First-principles data

Within r2SCAN, a nickel dopant on an yttrium site (Ni(Y)) in cubic yttrium(III) oxide (on the Y site with 6 O neighbours at a mean 2.28 Å, net spin 0 μB at charge +1 and 1 μB at charge 0) (remark: a lower electronic state was found; such energies were too low in their lab check) is found to have a vertical emission energy if radiative (electron capture at charge +1) of 2.52 eV.
Within r2SCAN, a platinum dopant on a zirconium site (Pt(Zr)) in monoclinic zirconium oxide (net spin 0 μB at charge 0 and 1 μB at charge -1) (remark: one charge is never the lowest (negative U); such energies were too low in their lab check) is found to have a vertical emission energy if radiative (electron capture at charge 0) of 0.27 eV and a vertical photoionization energy (electron release from charge -1) of 2.77 eV.
Within DD-r²SCAN, a defect pair of a gallium dopant on a silicon site and interstitial hydrogen (Ga(Si)–H(i)) in 4H-carborundum [P6_3mc, No. 186] (on the quasi-cubic site of Si, net spin 1 μB at charge -1 and 0 μB at charge -2) (remark: one charge is never the lowest (negative U); the pair isn't bound at some charges; such values missed their lab check) is found to have a vertical emission energy if radiative (electron capture at charge -1) of 0.94 eV, a vertical photoionization energy (electron release from charge -2) of 2.43 eV, a vertical emission energy if radiative (hole capture at charge -2) of 1.07 eV and a vertical photoionization energy (hole release from charge -1) of 2.57 eV.
Within HSE06, interstitial O in hexagonal La2O3 [P-3m1] (net spin 1 μB at charge -1 and 0 μB at charge -2) (remark: one charge is never the lowest (negative U); the host also self-traps holes; such energies were too low in their lab check) is found to have a vertical emission energy if radiative (hole capture at charge -2) of 0.41 eV and a vertical photoionization energy (hole release from charge -1) of 2.94 eV.
Within r2SCAN, a silver dopant on a gallium site (Ag(Ga)) in 3C-gallium(III) phosphide (net spin 2 μB at charge 0 and 1 μB at charge -1) (remark: the spin is unsure; such energies were too low in their lab check) is found to have a vertical emission energy if radiative (electron capture at charge 0) of 1.41 eV, a vertical photoionization energy (electron release from charge -1) of 1.60 eV, a vertical emission energy if radiative (hole capture at charge -1) of 0.25 eV and a vertical photoionization energy (hole release from charge 0) of 0.44 eV.
A defect pair of a sulfur dopant on an oxygen site and an oxygen vacancy (S(O)–V(O)) in monoclinic gallia (on the O site with 3 Ga neighbours at a mean 1.91 Å and the O site with 4 Ga neighbours at a mean 2.01 Å, net spin 0 μB at charge +2 and 1 μB at charge +1, in a metastable form at charge +1) was studied in DD-r²SCAN (remark: one charge is never the lowest (negative U); the host also self-traps holes; such values missed their lab check), where its vertical emission energy if radiative (hole capture at charge +1) equals 3.58 eV.
Within r2SCAN, interstitial oxygen (O(i)) in hafnium zirconate [Pc, No. 7] (net spin 1 μB at charge -1 and 0 μB at charge -2) (remark: one charge is never the lowest (negative U); such energies were too low in their lab check) is found to have a vertical emission energy if radiative (electron capture at charge -1) of 1.79 eV.
A defect pair of a carbon dopant on a silicon site and a titanium dopant on a silicon site (C(Si)–Ti(Si)) in β-trisilicon tetranitride (net spin 1 μB at charge +1 and 0 μB at charge 0, in a metastable form at charge 0) was studied in DD-r²SCAN (remark: such values missed their lab check), where its vertical emission energy if radiative (electron capture at charge +1) equals 4.17 eV, its vertical photoionization energy (electron release from charge 0) equals 6.14 eV, its vertical emission energy if radiative (hole capture at charge 0) equals 0.82 eV and its vertical photoionization energy (hole release from charge +1) equals 2.78 eV.
Within HISS, a tin dopant on an arsenic site (Sn(As)) in cubic gallium(III) arsenide (net spin 1 μB at charge 0 and 0 μB at charge -1) (remark: such values missed their lab check) is found to have a vertical emission energy if radiative (electron capture at charge 0) of 1.18 eV and a vertical photoionization energy (hole release from charge 0) of 0.54 eV.
Within HSE06, a chromium dopant on a titanium site (Cr(Ti)) in anatase (titania) (net spin 1 μB at charge +3 and 2 μB at charge +2) (remark: the same atoms are lower as another defect; the spin is unsure; such energies were too low in their lab check) is found to have a vertical emission energy if radiative (electron capture at charge +3) of 1.82 eV.
Within DD-r²SCAN, a defect pair of tellurium on a lattice site and tellurium on a lattice site (Te(Si)–Te(Si)) in diamond cubic elemental silicon [Fd-3m, No. 227] (net spin 1 μB at charge +1 and 0 μB at charge 0) (remark: depends on the cell's size; such values missed their lab check) is found to have a vertical emission energy if radiative (electron capture at charge +1) of 0.12 eV, a vertical photoionization energy (electron release from charge 0) of 0.15 eV, a vertical emission energy if radiative (hole capture at charge 0) of 1.00 eV and a vertical photoionization energy (hole release from charge +1) of 1.03 eV.
A tin dopant on a hafnium site (Sn(Hf)) in hafnon (hafnium orthosilicate) (net spin 1 μB at charge +1 and 0 μB at charge 0) was studied in DD-r²SCAN (remark: such values missed their lab check), where its vertical emission energy if radiative (electron capture at charge +1) equals 6.14 eV and its vertical photoionization energy (hole release from charge +1) equals 2.44 eV.
B on Si's site in Si2N2O [Cmc21] (net spin 2 μB at charge +1 and 1 μB at charge 0) was studied in DD-r²SCAN (remark: such values missed their lab check), where its vertical emission energy if radiative (electron capture at charge +1) equals 5.72 eV, its vertical photoionization energy (electron release from charge 0) equals 7.99 eV, its vertical emission energy if radiative (hole capture at charge 0) equals 0.06 eV and its vertical photoionization energy (hole release from charge +1) equals 2.33 eV.
A defect pair of a silicon dopant on an aluminum site and interstitial hydrogen (Si(Al)–H(i)) in corundum (aluminium oxide) (net spin 1 μB at charge +1 and 0 μB at charge 0, in a metastable form at charge +1) was studied in DD-r²SCAN (remark: one charge is never the lowest (negative U); such values missed their lab check), where its vertical emission energy if radiative (electron capture at charge +1) equals 1.91 eV, its vertical photoionization energy (electron release from charge 0) equals 7.38 eV, its vertical emission energy if radiative (hole capture at charge 0) equals 2.77 eV and its vertical photoionization energy (hole release from charge +1) equals 8.23 eV.
A zinc vacancy (V(Zn)) in sphalerite zinc telluride (net spin 1 μB at charge -1 and 0 μB at charge -2) was studied in HSE06 (remark: such energies were too low in their lab check), where its vertical emission energy if radiative (electron capture at charge -1) equals 1.63 eV and its vertical photoionization energy (hole release from charge -1) equals 0.61 eV.
Within HISS, a defect pair of a magnesium dopant on a hafnium site and an oxygen vacancy (Mg(Hf)–V(O)) in monoclinic hafnium dioxide [P2_1/c, No. 14] (on the O site with 4 Hf neighbours at a mean 2.20 Å, net spin 1 μB at charge -1 and 0 μB at charge -2, in a metastable form at charge -1) (remark: the host also self-traps holes; such values missed their lab check) is found to have a vertical emission energy if radiative (hole capture at charge -2) of 3.92 eV and a vertical photoionization energy (hole release from charge -1) of 6.04 eV.